crystal, space group, theory, resistivity at 300 K (a) [μΩ cm], resistivity at 300 K (c) [μΩ cm]
Sc5Ge3, P63/mcm, r2SCAN meta-GGA, 86, 89